First-principles data

- L21 Fe2MnSi: MACE-MPA-0 (a learned potential that was trained on PBE), at its own relaxed structure and not DFT's formation energy -0.3 eV per atom